r2SCAN+rVV10 predicts that the etch step (*GeH)(*Si)2Si(OH) + HF(g) + H2O(g) → (*Si)2SiF(OH) + *GeH2 + H2O(g) (HF breaking the Si-Ge dimer bond, with H2O as the proton's relay) on Si0.5Ge0.5(100) with Si–OH and Ge–H on every dimer, alternating between the two sides of the row (target Si bound before the step to O at 1.66 Å, Ge at 2.47 Å and two Si neighbours at 2.35 and 2.36 Å, 2.47 Å bond severed, in-plane cell area 1.22 nm²) (remark: not checked against measurements; one random arrangement of the alloy) has a co-adsorption energy of both molecules before reaction (negative if bound) of -1.32 eV, a reaction energy (from the separated reactants to the separated products) of -1.56 eV, a reaction energy (from the separated reactants to the adsorbed products, before desorption) of -1.89 eV and a desorption energy of the gaseous product of 0.33 eV.